DFT results

MgBeC4 (No. 65)
functional: rVV10
remark: doubtful: the cell and its end members may not have kept one structure
E_mix (ref. MgC2 and BeC2, both P42/mnm): -1.815 meV atom⁻¹